First-principles data

Within HSE06 hybrid DFT, Y6AlGaCN (F-43m) is found to have a calculated band gap of 0.00 eV. zinc aluminum telluride (P-42m) was studied in HSE06 hybrid DFT, where its calculated band gap equals 2.30 eV.